DFT-r2SCAN predicts that ordered Mg0.5Cd0.5O (Pna2_1) (temperature: 300) has a lattice thermal conductivity along the c axis at 300 K (BTE, r2SCAN) of 12.00 W/mK.

DFT-r2SCAN predicts that AlGaCu2Te4 (I-4) (temperature: 300) has a lattice thermal conductivity along the c axis at 300 K (BTE, r2SCAN) of 10.85 W/mK.